DFT results

NaBrCl4 [P4/mbm] | r²SCAN | total magnetic moment per atom: 0.00 μB/atom
IrBe2B2 [P4/nmm] | r²SCAN | total magnetic moment per atom: 0.00 μB/atom
CaHgGeO4 [Cmcm] | r²SCAN | total magnetic moment per atom: 0.00 μB/atom
Nd3B2N4 [Immm] | r²SCAN (remark: 4f moments left out) | total magnetic moment per atom: 0.00 μB/atom
TmCuGaO4 [R3m] | r²SCAN (remark: 4f moments left out; the magnetic order is undecided) | total magnetic moment per atom: 0.14 μB/atom
Li4NpO5 [I4/m] | r²SCAN | total magnetic moment per atom: 0.00 μB/atom
EuTe2 [I4/mmm] | r²SCAN+rVV10 (remark: the magnetic order is undecided) | total magnetic moment per atom: 2.15 μB/atom
LuNiIrB [P3_212] | r²SCAN | total magnetic moment per atom: 0.00 μB/atom
Na5As2H [R3m] | GGA-PBEsol | total magnetic moment per atom: 0.00 μB/atom
LuOBr [P4/nmm] | vdW-DF3-opt2 | total magnetic moment per atom: 0.00 μB/atom
Y3SnN [Pm-3m] | r²SCAN | total magnetic moment per atom: 0.00 μB/atom
CaCuP [P6_3/mmc] | PBE0 | total magnetic moment per atom: 0.00 μB/atom
NaHF2 [Pnnm] | r²SCAN | total magnetic moment per atom: 0.00 μB/atom
CrSiAs [C2/m] | r²SCAN (remark: the magnetic order is undecided) | total magnetic moment per atom: 0.17 μB/atom
Pb3SnSiS7 [P6_3] | r²SCAN | total magnetic moment per atom: 0.00 μB/atom
RhPS [Pmn2_1] | r²SCAN | total magnetic moment per atom: 0.00 μB/atom